Computed values

monoclinic ZnAg₂GeS₄ [Pc] was studied in DFT-r2SCAN, where its net spin moment equals 0.00 μ_B/atom. MgCrO4 [Cmcm] was studied in DFT-r2SCAN, where its net spin moment equals 0.00 μ_B/atom. Within DFT-r2SCAN, tetragonal Ca₂Ge₇O₁₆ [P-4b2] is found to have a net spin moment of 0.00 μ_B/atom. Within DFT-r2SCAN, rhombohedral GdLiS₂ [R-3m] is found to have a net spin moment of 0.00 μ_B/atom. Within r²SCAN+D4, trigonal Ge₂Te₃ [P-31m] is found to have a net spin moment of 0.00 μ_B/atom. Within DFT-r2SCAN, monoclinic TiCu₃CsSe₄ [P2] is found to have a net spin moment of 0.00 μ_B/atom. Within DFT-r2SCAN, hexagonal Cu₃Mg₂Y₃ [P6₃/mcm] (remark: the magnetic order is undecided) is found to have a net spin moment of 0.04 μ_B/atom. GdScSi [I4/mmm] was studied in DFT-r2SCAN, where its net spin moment equals 2.69 μ_B/atom.